DFT results

* amorphous Ga-Zn-O with Ga:Zn = 1:2, O atom (bonded to 4 Zn at 1.93 to 1.99 Å), defect-free, quenched sample 3: r2SCAN (remark: such values missed their lab check; a learned potential made the glass) ¹⁷O C_Q -2.22 MHz, electric field gradient asymmetry parameter 0.83